Simulation summary

formula	symmetry	case	method	result
ordered Ga0.5Al0.5P	R3m, rhombohedral	keeping the GaAlAs2 lattice	DFT (PBE)	K_0 43 GPa
rock-salt CeO	-	-	DFT (PBEsol)	average volume per atom 14.8 Å³ per atom
HfZr2TiO8	Cm	+0.75% uniaxial strain along [100]	DFT (PBE)	average volume per atom 13.8 Å³ per atom
ordered Sn0.5Ge0.5Se2	P-3m1, trigonal	-	r2SCAN+D3(BJ)	average volume per atom 24.6 Å³ per atom
MgPbSSe	R3m	-	DFT (PBEsol)	conduction-band effective mass 0.27 mₑ
VSnS4	C2/m	+1.6% uniaxial strain along [001]	DFT (LDA)	average volume per atom 18.7 Å³ per atom
Mg6S4SeTe	P3m1, trigonal	-	AM05	hole effective mass m_h* harmonically averaged over directions 0.459 mₑ
Ga2AlInAsP3	Cm, monoclinic	-	DFT (PBEsol)	calculated density 4.234 g/cm³; mean nearest-neighbour (NN) spacing 2.387 Å; lattice constant a 13.11 Å; b lattice parameter 3.962 Å; unit-cell edge length c 6.886 Å; lattice parameter β (conventional cell) 99.89 degrees
BiSb3Te6	-	isolated sheet, in-plane ε_xx = ε_yy = +1%	PBEsol+D3(BJ)	computed minimum vertical band gap 0.912 eV
InAlS3 (indium aluminum sulfide)	R-3c, rhombohedral	-	MACE-MPA-0 (machine-learned potential)	average volume per atom 19.7 Å³ per atom
antifluorite Rb2Se	-	-	SCAN	computed minimum vertical band gap 2.485 eV
Pb2AlBiO6 (lead aluminum bismuth oxide)	P4/mmm, tetragonal	-	WC	computed energy gap 0.00 eV